First-principles data

## GeSi₃C₃Sn (space group Pm)
PET-OMat-S (machine-learned potential) results
bulk elastic modulus: 132 GPa

## Ba₃Ti₂SnO₉ (space group Cmmm), under 10 GPa pressure
rev-vdW-DF2 results
calculated smallest valence-to-conduction band gap at the same k-point: 2.498 eV